Simulation summary

orthorhombic RuB2 by PET-OMat-S (machine-learned potential) -> lowest optical phonon at the zone centre (negative if imaginary) 167.2 cm⁻¹